DFT results

## (100) monoclinic Pb5S4Se surface in C2/m, 12.3 Å thick film
DFT-r2SCAN results
ionization energy: 5.0 eV

## GaAl2Sb2As in Imm2, (100) surface, 4.3 Å film
HSE06@PBE results
ionization energy: 5.6 eV

## GeSb2Te4, neutral vacant Te site (next to 6 Sb) in a sheet, 28-atom supercell
BLYP results
remark: doubtful
ionization energy: 4.3 eV

## (11-20) trigonal CdNSbSi surface in P3m1, 7.8 Å thick film
DFT-HSE06 results
ionization energy: 5.2 eV